First-principles data

We ran r²SCAN+rVV10 on Pca2₁ HfO2 with 6.25% Gd on cation sites, compensated by vacancies on 1.56% of O sites (polar-phase (001) in-plane lattice, ε∥ = -2%, this phase in its lowest-energy epitaxial orientation, single quasirandom Hf30Gd2O63 supercell) and found that its mean Bader charge on Gd atoms is 2.19 e, its mean Bader charge on Hf atoms is 2.73 e and its mean Bader charge on O atoms is -1.37 e.